Formula & Symmetry & System & Theory & Density of states within about 0.4 eV of the Fermi level [states/eV per atom] \\
\hline
Co3Pd2 & R-3m & spin polarisation off & HSE06 hybrid DFT & 1.018 \\